Computed values

According to r²SCAN, the (100) surface of ZrSi2 in Cmcm (C49 structure, axes c < a < b, 16.6 Å slab, relaxed in the 1×1 cell, a cut that shares one atomic plane's atoms between the two sides, with 1 Zr and 1 Si per cell outermost on one side and 1 Zr and 3 Si per cell on the other, on the side cut with 1 Zr and 1 Si per cell outermost, for the Si atom 0.68 Å below the outermost atom) (remark: r2SCAN probably overstates the clean faces' magnetism) has an out-of-plane displacement Δz from the bulk site (positive outward) of 1.12 angstrom, a lateral atomic relaxation from the bulk-truncated position of 2.21 angstrom, a Bader effective charge Q of -0.10 e, a minimum Si-Si distance of 2.394 angstrom and a local magnetic moment of 0.00 μ_B. According to HSE06 on r2SCAN geometries, an O atom (bonded to 3 In and 1 Zn; 3.03 Å from the defect) at an O vacancy with one H 4.6 Å away (charge -1; as H on metal; the missing O was bonded to 3 In and 1 Zn; the metals nearest to the vacant site are In at 1.7 Å, In at 2.3 Å, In at 2.5 Å, In at 2.5 Å and Zn at 3.5 Å) in In-Zn-O in the amorphous phase (In:Zn at. ratio 1:1) (remark: such values missed their lab check; a learned potential made the glass; it may ionize in a larger cell; metals trap two of the electrons, and in HSE06 such forms are almost never as stable as charge +1) has a C_Q (e²qQ/h) of ¹⁷O of 4.33 MHz. At the HSE06 level, a zinc atom occupying a germanium lattice site (Zn$_{\mathrm{Ge}}$) in rutile germania (overall spin moment 2 μB when the defect charge is 0, 1 μB when it is -1, metastable arrangement when it is 0) (remark: a real capture probably passes through an excited state; from an extrapolated curve; such barriers missed their lab check, and real ones can be far lower) shows a ΔE$_b$ for electron capture, q = 0 (classical, from potential energy curves along the configuration coordinate) of 2.40 eV, a Marcus-theory energy barrier to electron capture, initial charge 0 of 1.86 eV, a classical activation energy for hole capture at charge -1, from the CC diagram of 0.09 eV and a nonradiative hole capture barrier in the Marcus approximation, charge state -1 before capture of 0.08 eV. According to rev-vdW-DF2, the reaction Ir(cyclo[CCHCHCHCH])* → Ir* + cyclo[CCHCHCHCH]* on Si-terminated IrSi(011) (axes b < a < c) precovered with 15.3 Si per nm² (supercell area of 1.57 nm²) (remark: this method missed its lab check on clean surfaces' barriers; the saddle has no imaginary mode on a rigid slab; the layer is metastable) has a transition-state destabilisation relative to the clean surface, both energies referenced to the gas (positive = less stable) of -1.59 eV. At the B2GP-PLYP-D3(BJ)//ωB97X-D3(BJ) level, the gas-phase dissociative ionization e⁻ + YCl2(SMe) → YCl2 + SMe⁺ (rearranged) + 2 e⁻ (remark: not checked against measurements) shows a 0 K thermochemical threshold energy of 11.63 eV. According to rev-vdW-DF2, the reaction CH3F* → CH3* + F* on Ir(100) (remark: not checked against measurements) has a reaction energy relative to isolated adsorbed species, without coadsorbate interactions of -0.79 eV. According to r2SCAN on HSE06 geometries, the silicon-oxygen pair (Si$_{\mathrm{Ga}}$–O$_{\mathrm{P}}$) in zinc-blende gallium(III) phosphide (charge +1, spin 1/2, about Cs symmetry, nucleus: Ga with 3 P at 2.33 to 2.36 Å, with the most spin, mean of 2 alike) (remark: this charge is never the stable one) has an atomic spin population (Voronoi partitioning) of 0.237 electrons. At the RPBE level, carbon interfacial diffusion at the coincidence-lattice interface of Cu(111) against Ti(0001) (coincidence lattice with 4:3 surface cells, θ = 30°, ε(Ti) = -0.6%, -0.6%) (remark: the same calculation in r2SCAN missed its lab check; an idealized interface; the defect probably lies lower away from the interface) shows a barrier to interstitial diffusion of C along [$\bar{1}$01] of 0.33 eV and a barrier to interstitial diffusion of C along [1$\bar{2}$1] of 0.33 eV. At the r2SCAN+rVV10 on r2SCAN geometries level, interstitially incorporated Co in amorphous ZrO$_2$ (q = +1, mean over supercells) (remark: not checked against measurements; a learned potential made the glass) shows a migration energy barrier to a distance of 10 Å, referenced to the lowest site of 2.13 eV. According to HSE06-D3(BJ)//r2SCAN+rVV10 with a ωB97M-V cluster correction, the etch step (*N)2SiF2 + HF(g) → (*N)SiF3 + *NH (HF breaking the Si-N back bond, with a neighbouring group of the surface as the proton's relay; once the site has reacted with 1 HF) on (10$\bar{1}$0) surface of β-Si$_3$N$_4$ terminated by NH$_2$ (4.5 nm⁻²) and NH (4.5 nm⁻²) (cell area 1.32 nm²) (remark: not checked against measurements) has an initial-state adsorption energy E$_{ad}$ (negative for binding) of -0.82 eV and a ΔE (separated reactants → product) of -1.01 eV. According to r²SCAN, an In atom (bonded to 6 O; 2.68 Å from the defect) at interstitial H (charge +1; as a hydroxyl; nearest metals In at 2.4 Å, In at 2.6 Å, In at 2.7 Å, In at 2.9 Å and In at 3.0 Å) in amorphous In2O3 (remark: not checked against measurements; a learned potential made the glass; without the cell's charged background, about 0.2 eV higher per unit of positive charge; with the core hole its sign may differ) has a ΔE$_B$(In 1s, initial state) with respect to the pristine-film In average of 0.00 eV and a defect-induced initial-state shift in the In 1s binding energy of the same atom of 0.22 eV. At the HSE06 level, a Ge dangling-bond site (backing atoms Ge, Ge, O) with incorporated bromine in the vicinity of the interface of GeO$_2$ with (001)-oriented Ge (in the germanium, 0.8 Å away from interface 1) (remark: one site in one model; shallow levels aren't counted; a lower structure may be missing) shows a charge state of lowest formation energy over the whole Ge band gap of 0.00 e.